Formula & System & Theory & Remark & Result \\
\hline
amorphous SiO$_2$ with a surface OH density of 4.1 nm⁻² & reaction O-H* + SiH3Cl → O-SiH3* + HCl (first ligand exchange), 1.45 nm² cell & RPBE//r²SCAN+rVV10 & not checked against measurements; one patch of a glass that a learned potential made & reactant E$_{ad}$ (negative for exothermic adsorption) 0.07 eV; reaction energy with reactants and products at infinite separation 0.20 eV; reaction energy ΔE at the best site sampled, with reactants and products at infinite separation 0.08 eV; E(adsorbed products before desorption) − E(separated reactants) 0.15 eV; desorption energy of the gaseous byproduct 0.05 eV \\
hydrogen-passivated Si(100)-2×1 surface with one H bonded to each dimer Si atom & reaction Si-H* + BEt3 → Si-BEt2* + C2H6 (ligand exchange on a hydrogen-ended surface), 1.18 nm² cell & r²SCAN+rVV10 & not checked against measurements & reactant E$_{ad}$ (negative for exothermic adsorption) -0.47 eV; reaction energy with reactants and products at infinite separation -0.29 eV; reaction energy ΔE at the best site sampled, with reactants and products at infinite separation -0.35 eV; E(adsorbed products before desorption) − E(separated reactants) -0.48 eV; desorption energy of the gaseous byproduct 0.19 eV \\
chlorine-covered germanium (001) 2×1 surface & reaction SiH2Cl2(g) + Cl* → H* + SiHCl3(g) (exchange with a surface group; the two bonds swap partners) at a surface Ge atom, 2.56 nm² cell & HSE06-D3(BJ)//r²SCAN+rVV10 & not checked against measurements & pre-reaction adsorption energy, negative when bound -0.32 eV; energy of the separated products relative to the separated reactants -0.26 eV; energy of reaction from isolated reactants to adsorbed products, before any product desorbs -0.51 eV; desorption energy E$_{des}$ (gaseous product) 0.25 eV \\
β-Si3N4(0001) with 6.0 NH2 and 6.0 NH per nm² & etch step (*N)2(*NH)SiH + H2O(g) → (*N)2SiH(OH)···*NH2 (H2O adding across the Si-N back bond (to *NH)), 1.50 nm² cell & RPBE//r²SCAN+rVV10 & not checked against measurements & initial-state adsorption energy E$_{ad}$ (negative for binding) -0.14 eV \\